DFT results

DFT-PBEsol predicts that InGa3N4 (space group P3m1) has an electron effective mass m* of 0.11 m₀. optB88-vdW gives HfSiC2 (space group P3m1, no. 156) ((11-20) biaxial strain, ε = -0.5%) (remark: doubtful) an electron effective mass m* of 0.58 m₀. DFT-PBE gives ordered Mg0.25Zn0.75O (space group Cm, no. 8) an electron effective mass m* of 0.21 m₀. DFT-PBE gives CaMg2As2 (space group P-3m1) an electron effective mass m* of 0.37 m₀. mBJ gives Y6ScInN8 (space group C2/m, no. 12) an electron effective mass m* of 0.36 m₀. DFT-r2SCAN predicts that ordered ZnSe0.8Te0.2 (space group I-4m2, no. 119) ([110], [001] shear strain component = +3%) has an electron effective mass m* of 0.12 m₀. DFT-r2SCAN predicts that WMoO6 (space group P21) (remark: doubtful) has an electron effective mass m* of 0.51 m₀. DFT-PBEsol gives MgCdIn4O8 (space group F-43m, no. 216) (uniaxial ε_[110] = -3%, ε⊥ = 0) an electron effective mass m* of 0.21 m₀. DFT (LDA) predicts that GaAl2PAs2 (space group P3m1, no. 156) ([0001] axis strained uniaxially by -0.75%) has an electron effective mass m* of 0.08 m₀. RPBE predicts that K3Mo2O7I (space group P6_3/mmc, no. 194) (remark: doubtful) has an electron effective mass m* of 4.12 m₀. DFT-PBEsol predicts that ZnCdGaAl3O8 (space group R3m, no. 160) ((0001) biaxial strain, ε = +0.75%) has an electron effective mass m* of 0.29 m₀. WC gives Li4AgI5 (space group I4/mmm, no. 139) (remark: doubtful) an electron effective mass m* of 0.83 m₀. DFT-PBEsol gives an isolated sheet of ordered GeS1.5Se0.5 (constrained to the Sn2S3Se lattice) (remark: doubtful) an electron effective mass m* of 0.35 m₀. DFT-PBEsol gives MnAl2Te4 (space group Fmm2) (-0.8% biaxial strain in the (001) plane) an electron effective mass m* of 0.69 m₀. DFT-r2SCAN gives In2AlPAs2 (space group P3m1) an electron effective mass m* of 0.08 m₀. DFT-PBE gives willemite-II Si3N4 ([001], [110] shear strain component = +3.38%) an electron effective mass m* of 0.79 m₀. When Si3N4 (amorphous) is measured, the electron mass is 0.5 m_e (film, approximate value). PBEsol+U predicts that Pb2SnTiO6 (space group Fm-3m) (-2.25% biaxial strain in the (001) plane) has an electron effective mass m* of 0.26 m₀. PBE+U gives BeZnS2 (space group R3m, no. 160) an electron effective mass m* of 0.41 m₀. DFT-PBE predicts that NaGe3P3 (space group Pmc2_1, no. 26) ((001) biaxial strain, ε = -1%) has an electron effective mass m* of 0.39 m₀. mBJ predicts that BaSr2Ti3O9 (space group P-3m1, no. 164) ((0001) biaxial strain, ε = +1%) (remark: doubtful: the result may have an error that comes from the set-up or the analysis) has an electron effective mass m* of 0.79 m₀. DFT (LDA) gives Zn2InGa3O8 (space group R-3m, no. 166) (constrained to the Zn2InAl3O8 lattice) an electron effective mass m* of 0.26 m₀. DFT-PBEsol gives LaAlZrO5 (space group Amm2) (at 6 GPa) an electron effective mass m* of 0.58 m₀. DFT-PBE gives YSc2In2N5 (space group Imm2, no. 44) ([100] axis strained uniaxially by +1%) an electron effective mass m* of 0.29 m₀. DFT-PBEsol predicts that Lu2YSc3O9 (space group P3m1, no. 156) ((0001) biaxial strain, ε = -3%) has an electron effective mass m* of 1.25 m₀.